[r2SCAN+rVV10] TiNiGe2 (P4/nmm), (100) surface, 11.0 Å film: density of states within about 0.2 eV of the Fermi level = 0.693 states/eV per atom
[r²SCAN] Zr3Co2Cu3 (P-62m), (10-10) surface, 11.3 Å film: mean distance to the nearest neighbour = 2.532 Å, distance between the film's outermost nuclei = 9.892 Å, shortest distance between two atoms = 2.470 Å
[PBEsol] tetragonal Zn₂La₂AsSbO₂ (P4mm, No. 99), Ga_Zn, doped with 25% gallium: calculated gap between filled and empty levels = 0.000 eV
[HSE06] tetragonal Ga₄InSb₅ (I4̄, No. 82), Si_Ga, sublattice concentration 1/12 (remark: doubtful): substitution energy = 1.7 eV
[r2SCAN+rVV10] orthorhombic Si₂Se (Cmcm, No. 63), two-dimensional structure, 2 ML: mean distance to the nearest neighbour = 2.315 Å, height between the outermost atoms = 16.72 Å, mean spacing of the layers = 9.727 Å
[WC] tetragonal Cu₂LuLaO₂Se₂ (P4mm, No. 99), Cu_Lu⁰, 32 atoms per supercell, pure elements as reference (remark: doubtful: it includes the strain energy of another functional's geometry): defect formation energy = 7.1 eV
[rVV10] MoVPt2Se8 (P2): net moment = 0.1 μB per atom
[WC] Ti3RuZn2, (101) film, about 9 Å thick ({310} on the underlying cubic axes), with Hf for the outermost Ti: density of states within about 0.2 eV of the Fermi level = 0.789 states/eV per atom, spin polarisation near the Fermi level = 0.04 %, largest spin moment on one atom = 0.743 μB